formula	space group	theory	mean radius of the first coordination shell around the europium site [Å]
PtEu4	P2/m	DFT-PBEsol	2.838